With vdW-DF2, we obtain for α-GeTe (R3m) a K_0 of 21 GPa. Experimentally, it has a bulk modulus of 49.9 GPa.
Calculations on MnAuGa (Immm) with r2SCAN yield an electric field gradient V_zz at Au of 22.8 ×10²¹ V/m² and an EFG asymmetry parameter η at the Au site of 0.37.
With r2SCAN + spin-orbit coupling, we obtain for MgCoAs (Pnma) an orbital contribution to the Co magnetic moment with spins oriented along the a axis of 0.047 Bohr magnetons and an orbital magnetic moment of cobalt with spins along the b axis of 0.047 Bohr magnetons.
Calculations on BaMgAu4Zn2 (R-3m) with r2SCAN yield an EFG asymmetry parameter η at the Mg site of 0.00.
Calculations on Mo (110)/IrSb₃ (110) with r2SCAN+rVV10 yield an interfacial dipole energy of 0.16 eV.
With r2SCAN + spin-orbit coupling, we obtain for HfVF6 (C2/m) an orbital contribution to the V magnetic moment with spins oriented along [1 0.10 0.93] of -0.033 Bohr magnetons and an orbital contribution to the V magnetic moment with spins oriented along [0.07 −0.75 1] of -0.033 Bohr magnetons.
Calculations on PtCu₆Au₃ (P2₁/m) with r2SCAN yield an electric field gradient V_zz at Pt of -1.88 ×10²¹ V/m² and an EFG asymmetry parameter η at the Pt site of 0.71.
Calculations on p-type carriers in ZrV₂O₇ (Pa3̄) with HSE06 + spin-orbit coupling (remark: The holes are so heavy that they may hop rather than move in bands, which the calculation assumes) yield a maximum S²σ/τ at 600 K of 16 ×10¹⁰ W/(m K² s).
With r2SCAN, we obtain for the 197Au Mössbauer effect in NiAuSn₆ (R3̄) an electric quadrupole splitting at the gold nucleus of 0.50 mm/s, an electric field gradient V_zz at Au of 4.72 ×10²¹ V/m² and an EFG asymmetry parameter η at the Au site of 0.00.
Calculations on Ga2P3O9F3 (P63/m) (at 300 K) with r2SCAN yield a cutoff frequency for 90% of the phonon heat transport of 214 cm⁻¹.
Calculations on MgGa₂O₄ (001) (spinel type) covered by Sn (100) with r2SCAN+rVV10 yield an interlayer distance at the interface of 3.25 Å.
With r2SCAN, we obtain for the 193Ir Mössbauer effect in LaIrPdSn₂ (P4/nmm) an electric quadrupole splitting at the iridium nucleus of -0.80 mm/s, an electric field gradient V_zz at Ir of -5.18 ×10²¹ V/m² and an EFG asymmetry parameter η at the Ir site of 0.00.
With r2SCAN with HSE06 band edges, we obtain for a W atom occupying a Ta lattice site (W_Ta) in AlTaO₄ (Pbcn) (in the growth that favours it most) a formation energy at the VBM for charge state +1 of -2.92 eV, a formation energy at the VBM for charge state 0 of 0.80 eV, a formation energy at the VBM for charge state -1 of 4.92 eV and a formation energy at the VBM for charge state -2 of 9.63 eV.
Calculations on LaAuSb₂ (P4/nmm) with PBE+D3 yield a longitudinal elastic wave velocity of 3.53 km s⁻¹, a transverse sound velocity of 1.87 km s⁻¹ and a T_Debye of 210 K.
Calculations on Mn₃Ni₄Zn (R3̄m) with r2SCAN + spin-orbit coupling yield a magnetocrystalline anisotropy coefficient of -0.12 MJ/m³ and a MAE of -0.010 meV per magnetic atom.
With r2SCAN+rVV10, we obtain for PdPt₃Te₈ (C2/m) an EFG asymmetry parameter η at the Pd site of 0.16.